Simulation summary

Experimentally, unstrained Al2O3 (θ, C2/m) has a band gap of 7.4 eV. At the DFT (PBE) level, theta-aluminum oxide (+2% equibiaxial strain in (001), other strain components zero) shows a computed band gap of 4.1 eV.

According to HSE06 hybrid DFT, Mg2GaVP4 (space group I-4) has a computed band gap of 0.8 eV.

When Ru7B3 (P63mc) is measured, the band gap is 0 eV (a metal, no gap). At the WC level, Ru7B3 (space group P63mc) shows a computed band gap of 0.0 eV.

At the DFT (PBEsol) level, Cr3WSb4 (space group P2/m) shows a computed band gap of 0.0 eV.